crystal; space group; method; coefficient of linear thermal expansion parallel to c at room temperature from DFT with the r2SCAN functional [ppm/K]
Mg2Hf3Ta2N8H2; R-3m; r2SCAN+rVV10, quasi-harmonic to first order; 11.4